Q: What does PBEsol+DMFT give for a platinum-on-nickel substitution (PtNi) in Ni₂Rh₇ in P3̄1m, trigonal (1 in 6)?
A: The max. long-lived d moment (PM state) is 0.270 Bohr magnetons and the largest instantaneous d-electron local moment is 1.316 Bohr magnetons.

Q: What does PBEsol+DMFT give for a copper-on-cobalt substitution (CuCo) in Heusler AlCo₂Nb in Fm3̄m, cubic (12.5% Cu)?
A: The max. long-lived d moment (PM state) is 0.725 Bohr magnetons and the largest instantaneous d-electron local moment is 1.716 Bohr magnetons.

Q: What does PBEsol+DMFT give for a tantalum-on-niobium substitution (TaNb) (site 2 of 2) in MoNb₂Se₄Te₂ in P3m1, trigonal (25% Ta)?
A: The max. long-lived d moment (PM state) is 0.322 Bohr magnetons and the largest instantaneous d-electron local moment is 1.800 Bohr magnetons.

Task: estimate the PBEsol+DMFT result for a neutral silicon vacancy (VSi) (site 3 of 3) in TiFe₄Si₃ in P4/mmm, tetragonal (32-atom cell).
Answer: max. long-lived d moment (PM state) 0.219 Bohr magnetons and largest instantaneous d-electron local moment 1.641 Bohr magnetons

Task: estimate the PBEsol+DMFT result for Ag₂VTi₃Zr₆ in I4mm, tetragonal.
Answer: max. long-lived d moment (PM state) 0.743 Bohr magnetons, largest instantaneous d-electron local moment 2.100 Bohr magnetons and quasiparticle mass enhancement 1.186

Q: What does PBEsol+DMFT give for a neutral platinum vacancy (Vac(Pt)) (site 1 of 2) in Pt₂VMoSe₈ in P2, monoclinic (24-atom cell)?
A: The max. long-lived d moment (PM state) is 0.280 Bohr magnetons and the largest instantaneous d-electron local moment is 1.833 Bohr magnetons.

Task: estimate the PBEsol+DMFT result for a manganese-on-copper substitution (MnCu) in 2H delafossite AlCuO₂ (1 in 8).
Answer: max. long-lived d moment (PM state) 4.315 Bohr magnetons and largest instantaneous d-electron local moment 4.388 Bohr magnetons

Q: What does PBEsol+DMFT give for Al₁₂V in Im3̄, cubic?
A: The max. long-lived d moment (PM state) is 0.562 Bohr magnetons, the largest instantaneous d-electron local moment is 1.957 Bohr magnetons and the quasiparticle mass enhancement is 1.206.

Q: What does PBEsol+DMFT give for a neutral vanadium-on-tellurium antisite defect (site 5 of 5) in V₂Mo₂S₃Te₅ in P3m1, trigonal (36-atom cell)?
A: The max. long-lived d moment (PM state) is 0.897 Bohr magnetons and the largest instantaneous d-electron local moment is 2.131 Bohr magnetons.

Task: estimate the PBEsol+DMFT result for a cobalt-on-indium substitution (CoIn) in InSiTe₃ in P3̄1m, trigonal (1 in 6).
Answer: max. long-lived d moment (PM state) 0.043 Bohr magnetons and largest instantaneous d-electron local moment 1.312 Bohr magnetons

Q: What does PBEsol+DMFT give for Ni₈PtCo₄(001) in C2/m, monoclinic (10.2 Å film)?
A: The max. long-lived d moment (PM state) is 1.807 Bohr magnetons and the largest instantaneous d-electron local moment is 1.945 Bohr magnetons.

Task: estimate the PBEsol+DMFT result for TiO in P-62m.
Answer: max. long-lived d moment (PM state) 0.046 Bohr magnetons and largest instantaneous d-electron local moment 1.476 Bohr magnetons

Task: estimate the PBEsol+DMFT result for Ru substituting for Fe (next to 8 Fe) in Fe3Al in Fm-3m (1 in 24).
Answer: max. long-lived d moment (PM state) 2.292 Bohr magnetons and largest instantaneous d-electron local moment 2.595 Bohr magnetons

Task: estimate the PBEsol+DMFT result for Fe₃ZrB₂ in P6/mmm, hexagonal.
Answer: max. long-lived d moment (PM state) 0.495 Bohr magnetons, largest instantaneous d-electron local moment 1.785 Bohr magnetons and quasiparticle mass enhancement 1.625

Q: What does PBEsol+DMFT give for CoLiCs₂C₆N₆ in Fm3̄m, cubic?
A: The max. long-lived d moment (PM state) is 0.040 Bohr magnetons and the largest instantaneous d-electron local moment is 1.253 Bohr magnetons.

Q: What does PBEsol+DMFT give for NiSbTe(001) in P2₁3, cubic (6.3 Å film)?
A: The max. long-lived d moment (PM state) is 0.176 Bohr magnetons, the largest instantaneous d-electron local moment is 0.993 Bohr magnetons and the quasiparticle mass enhancement is 1.249.

Q: What does PBEsol+DMFT give for Fe₃As(111) in Pm3̄m, cubic (4.1 Å film)?
A: The max. long-lived d moment (PM state) is 1.948 Bohr magnetons, the largest instantaneous d-electron local moment is 2.432 Bohr magnetons and the quasiparticle mass enhancement is 4.679.

Task: estimate the PBEsol+DMFT result for a bismuth-on-titanium substitution (BiTi) in anti-CdI2-type Ti₂O (1 in 18).
Answer: max. long-lived d moment (PM state) 0.161 Bohr magnetons and largest instantaneous d-electron local moment 1.596 Bohr magnetons

Task: estimate the PBEsol+DMFT result for a neutral sodium vacancy (VNa) (site 1 of 2) in MnPbNa₂Cl₆ in R3, rhombohedral (30-atom cell).
Answer: max. long-lived d moment (PM state) 4.875 Bohr magnetons and largest instantaneous d-electron local moment 4.888 Bohr magnetons

Q: What does PBEsol+DMFT give for a neutral Fe vacancy in FeCoGa in I4mm (27-atom cell)?
A: The max. long-lived d moment (PM state) is 1.776 Bohr magnetons and the largest instantaneous d-electron local moment is 2.305 Bohr magnetons.

Task: estimate the PBEsol+DMFT result for Y substituting for Ca in CaRuO3 in P6322 (1 in 6).
Answer: max. long-lived d moment (PM state) 0.921 Bohr magnetons and largest instantaneous d-electron local moment 1.690 Bohr magnetons

Q: What does PBEsol+DMFT give for MgNi2AsO6 in R3?
A: The max. long-lived d moment (PM state) is 1.690 Bohr magnetons and the largest instantaneous d-electron local moment is 1.820 Bohr magnetons.

Q: What does PBEsol+DMFT give for TiZr₅O₈ in Cmmm, orthorhombic?
A: The max. long-lived d moment (PM state) is 0.327 Bohr magnetons, the largest instantaneous d-electron local moment is 1.435 Bohr magnetons and the quasiparticle mass enhancement is 1.214.

Q: What does PBEsol+DMFT give for a nitrogen-on-oxygen substitution (NO) (next to 1 Ga) in GaMnCa₂O₅ in Cm, monoclinic (1 in 20)?
A: The max. long-lived d moment (PM state) is 3.868 Bohr magnetons and the largest instantaneous d-electron local moment is 3.957 Bohr magnetons.